gaseous MgCl(NiPr2)⁻, doublet, anion of: chloro(diisopropylamido)magnesium
functional: ωB97X-D3(BJ)
Mg-Cl distance: 2.321 Å
Mg-N distance: 1.971 Å
Cl-Mg-N angle: 118 degrees

the aqueous equilibrium [TiO(OH)4]²⁻ + C6H6O ⇌ [TiO(C6H5O)(OH)3]²⁻ + H2O, ligand, in any protonation state: phenolate
functional: DLPNO-CCSD(T)/CBS//B3LYP-D4 plus ωB97M-V/SMD solvation with no outer waters
remark: not checked against measurements, and ωB97M-V/SMD's mean absolute error on binding constants is 9.3 log units
log10 of the equilibrium constant at 25 °C: 3.3

amorphous InGaZnO_x (In/Ga/Zn molar ratio 2/1/3), O atom (bonded to 2 In and 2 Zn at 1.95 to 2.26 Å), pristine, quenched model 3
functional: r2SCAN with semicore states
remark: such values missed their lab check; a learned potential made the glass
quadrupole coupling C_Q of ¹⁷O: -2.60 MHz

AlSb [F-43m, #216], Al knock-on, single 11.9 eV recoil event in a 144-atom cell at 0 K, 4-fold Sb coordination, launched ~3° from [110] and 38° from the vector to a bonded neighbour, initial line of flight passing 0.2 Å from the Al atom 4.4 Å ahead
functional: RPBE on r2SCAN geometries
remark: not checked against measurements
energy stored in the relaxed damage: 2.25 eV

a-SiO2/a-InGaZnO4 stack, O atom (bonded to 1 Si at 1.63 Å and 2 In at 2.10 to 2.47 Å; 2.9 Å from the defect's centre; 1.5 Å into the amorphous InGaZnO4 from the interface) at an O vacancy with added N (charge 0; spin moment 1 μB; 1.3 Å into the amorphous InGaZnO4 from the interface) in a stack
functional: HSE06 ΔSCF
remark: atoms' shifts narrowly missed their lab check; one small model of the interface; the mean of any spin-split line
core-level O 1s binding-energy shift (relative to the same atom without the defect): -0.25 eV

the reaction SiH3N(CH3)2* → SiH2N(CH3)2* + H* on Ni/Si-terminated NiSi(111) precovered with 2.6 PF3 per nm², 1.16 nm² cell
functional: harmonic transition-state theory on rev-vdW-DF2
remark: this method missed its lab check on clean surfaces' barriers; the layer rearranges into a higher form than its reference, and a lower one may exist; an adsorbed state may be short-lived; the saddle has no imaginary mode on a rigid slab; may be too fast, as any rise to the separated fragments isn't counted
log10 of the forward rate constant in s⁻¹ (200 °C): 8.0
log10 of the forward rate constant in s⁻¹ (300 °C): 8.8
log10 of the forward rate constant in s⁻¹ (400 °C): 9.4

first intermediate in the aqueous cleavage of the Si-O bond of Si(CH3)(OH)2-OSi(OH)3 (a cluster model of a low-k organosilicate) by H3PO4 with H3O⁺, 3 further explicit waters, etchant at 1 mol/L, its parts already together, associative path; at this point: adduct
functional: B3LYP-D4/C-PCM
Si-O distance (bond to the leaving group): 1.646 Å

V_Al near the Si3N4/Al0.25Ga0.75N interface on the polar faces of Al0.25Ga0.75N, 1.4 Å deep in Al0.25Ga0.75N from interface 2, the N-polar (000-1) face of Al0.25Ga0.75N in contact with Si3N4, 4-fold N coordinated
functional: HSE06
remark: one site in one model; a metastable level; includes a wider rearrangement of the stack; not converged with the cell's size; this method missed its lab check
transition level above valence band of Al0.25Ga0.75N (+1/-2): 2.00 eV

ordered AlSb0.75As0.25 [P-43m, #215], sodium replacing aluminum, ordered alloy
functional: r2SCAN+rVV10 with HSE06 band edges
zero phonon line (hole capture at charge -2): 0.74 eV
relaxation energy (hole capture at charge -2): 0.14 eV
classical barrier to nonradiative capture (hole capture at charge -2): 0.66 eV

bare (0001) surface of β-Si3N4 in a reconstructed form, one impact of a neutral 25 eV N atom, 0 K slab, normal-incidence trajectory whose line lies 1.78 Å from N 0.8 Å under the top and 0.46 Å from Si 1.9 Å under the top, taken at the projectile's force maximum
functional: r²SCAN
remark: not checked against measurements; one trajectory, not a mean
potential energy (relative to the slab at rest and the projectile far away): 16.04 eV

3rd TS for Ti-O cleavage with HF2⁻(aq) as the etching species and the Ti(OH)3-OTi(OH)3 cluster standing in for TiO2, 4 further explicit waters, etchant at 1 mol/L, a path on which the metal first binds the new group; at this point: Ti-O breaks
functional: ωB97M-V/SMD//B3LYP-D4
Ti-O Wiberg bond order (bond to the leaving group): 0.06
intrinsic atomic orbital charge on the central Ti: 1.43 e
intrinsic atomic orbital charge on the leaving O: -0.69 e

step H2* + F* → HF* + H* on the (111) facet of Pt
functional: r2SCAN+rVV10//rev-vdW-DF2
remark: not checked against measurements
reaction energy (each species adsorbed separately): -1.43 eV

beta-YF3, nickel replacing yttrium
functional: HSE06
remark: this charge state isn't settled
distance from the Ni atom to its nearest neighbour, F (charge 0): 1.80 Å
displacement of the Ni atom from the lattice site (charge 0): 0.60 Å
distance from the Ni atom to its nearest neighbour, F (charge -1): 1.96 Å
displacement of the Ni atom from the lattice site (charge -1): 0.50 Å
distance from the Ni atom to its nearest neighbour, F (charge -2): 2.06 Å
displacement of the Ni atom from the lattice site (charge -2): 0.78 Å

the aqueous cleavage of the Si-O bond of Si(CH3)(OH)2-OSiH3 (a cluster model of a low-k organosilicate) by OH⁻, no further explicit waters, etchant at 1 mol/L, associative path
functional: B3LYP-D4/C-PCM
remark: this method missed its lab check; with so few waters the barrier may be far off
Gibbs energy rise at 25 °C (between the two points that set ωB97M-V's barrier): 69.7 kJ/mol

amorphous In-Ga oxide (In:Ga = 1:1), O atom (bonded to 4 In; 2.93 Å from the defect) at two interstitial H from a split H2 (charge 0; as one H on metal and a hydroxyl; the metals nearest to either H are In at 1.8 Å, Ga at 2.3 Å, In at 2.7 Å, In at 2.7 Å and In at 2.8 Å)
functional: HSE06 on r2SCAN geometries
remark: such values missed their lab check; a learned potential made the glass; the sign means little, as η is near 1
quadrupole coupling C_Q of ¹⁷O: -1.79 MHz

amorphous InGaZnO_x (In/Ga/Zn molar ratio 2/3/1), O atom (bonded to 1 In and 2 Ga at 1.84 to 2.14 Å), pristine, quenched model 8
functional: r2SCAN with semicore states
remark: such values missed their lab check; a learned potential made the glass
quadrupole coupling C_Q of ¹⁷O: 5.43 MHz